DFT results

trigonal Mg₃Y₃RhPd₂ intermetallic (P31m), neutral Mg self-interstitial (Mgᵢ), cell size N_atoms = 27
functional: r²SCAN
DOS near E_F (about ±0.4 eV): 0.639 states/eV per atom

orthorhombic Mg₄NiZn intermetallic (Fmmm)
functional: GGA-PBEsol
DOS near E_F (about ±0.4 eV): 0.412 states/eV per atom

tetragonal strontium iron iridium silicide Sr₄Fe₃IrSi₄ (P4̄m2), neutral Fe vacancy (VFe) (site 1 of 3), cell size N_atoms = 24
functional: MN15-L
DOS near E_F (about ±0.4 eV): 0.776 states/eV per atom

Y2Ni4AlSi3 (C222), Ge substituting for Si (4-fold site), 1 in 9
functional: r2SCAN+SOC
DOS near E_F (about ±0.4 eV): 0.561 states/eV per atom

monoclinic PtNi₂Cu₃ intermetallic (Cm), neutral antisite Pt on the Cu sublattice (PtCu) (site 3 of 3), cell size N_atoms = 36
functional: r²SCAN
remark: doubtful: the cells may be in different spin or electronic states, so their differences needn't come from the stated change
DOS near E_F (about ±0.4 eV): 0.785 states/eV per atom
net spin magnetic moment per cell: 7.45 μ_B

Y3Sc2Sb3 (P63/mcm), Lu substituting for Y, 1 in 12
functional: r2SCAN+SOC
DOS near E_F (about ±0.4 eV): 0.758 states/eV per atom

ScRhCu2 (P4/mmm), neutral Rh vacancy, 32-atom cell
functional: optB88-vdW
DOS near E_F (about ±0.4 eV): 0.374 states/eV per atom

tetragonal barium niobium oxide BaNb₄O₆ (P4/mmm), B-for-O substitution (BO) (6-fold site), 1 in every 24 substituted
functional: r²SCAN
DOS near E_F (about ±0.4 eV): 0.234 states/eV per atom

monoclinic Ta₅W₅Mo₂ intermetallic (C2/m), neutral Ta vacancy (VTa) (next to 2 Mo, 2 Ta and 4 W), cell size N_atoms = 36
functional: HSE
DOS near E_F (about ±0.4 eV): 0.510 states/eV per atom

A15 Mo₃Ge, W-for-Mo substitution (WMo), doped with 16.7% tungsten
functional: r²SCAN
DOS near E_F (about ±0.4 eV): 0.473 states/eV per atom

C15 TaV₂, Pb-for-vanadium substitution (Pb_V), 1 in every 16 substituted
functional: HSEsol
DOS near E_F (about ±0.4 eV): 0.508 states/eV per atom

trigonal NbSnS₃Se (P3m1), P-for-S substitution (PS) (site 6 of 6), 1 in every 18 substituted
functional: HSE06+D3(BJ)
DOS near E_F (about ±0.4 eV): 0.267 states/eV per atom

tetragonal Ca₂PdAu intermetallic (P4/mmm)
functional: optB88-vdW
DOS near E_F (about ±0.4 eV): 0.458 states/eV per atom

hexagonal ScTiNi₄Ga₂ intermetallic (P6̄m2)
functional: WC
DOS near E_F (about ±0.4 eV): 0.690 states/eV per atom

hexagonal hafnium gallium nitride Hf₃GaN₂ (P6₃/mmc), P-for-N substitution (PN), 1 in every 16 substituted
functional: r2SCAN+SOC
DOS near E_F (about ±0.4 eV): 0.345 states/eV per atom

trigonal scandium nickel gallium germanide Sc₃NiGa₃Ge₂ (P31m), Pb-for-Ge substitution (PbGe), 1 in every 6 substituted
functional: r2SCAN+rVV10
DOS near E_F (about ±0.4 eV): 0.462 states/eV per atom

ScRh4Ga3 (Pmmm)
functional: GGA-PBEsol
DOS near E_F (about ±0.4 eV): 0.298 states/eV per atom

hexagonal Mg₁₀Zn₃Ga₃ intermetallic (P6̄2m), neutral Zn vacancy (VZn), cell size N_atoms = 32
functional: TASK
DOS near E_F (about ±0.4 eV): 0.313 states/eV per atom

AgS2 (Pa-3), neutral Ag vacancy, 24-atom cell
functional: r²SCAN
DOS near E_F (about ±0.4 eV): 0.433 states/eV per atom

monoclinic TiMo₂NbTe₄Se₄ (Pm)
functional: LDA
DOS near E_F (about ±0.4 eV): 0.656 states/eV per atom

hexagonal ScAg₃Zn₂ intermetallic (P6₃/mmc), W-for-Sc substitution (WSc), 1 in every 6 substituted
functional: r2SCAN+SOC
DOS near E_F (about ±0.4 eV): 0.472 states/eV per atom

orthorhombic ZrPd₂Cu intermetallic (Pmmn), Ta-for-Zr substitution (TaZr), 1 in every 8 substituted
functional: LDA
DOS near E_F (about ±0.4 eV): 0.439 states/eV per atom

rhombohedral Ti₂MoCo₉ intermetallic (R3m)
functional: LDA
DOS near E_F (about ±0.4 eV): 1.351 states/eV per atom

orthorhombic Ta₃Cu₂AuZn₆ intermetallic (Cmmm)
functional: HSE
DOS near E_F (about ±0.4 eV): 0.299 states/eV per atom
ΔE_mix vs. P4/mmm TaCuZn₂ and P4/mmm TaAuZn₂: -5.212 meV/atom